Calculated properties

MgTaNbO6 [#163] | r2SCAN meta-GGA | cohesion energy calculated with SO coupling: 6.59 eV atom⁻¹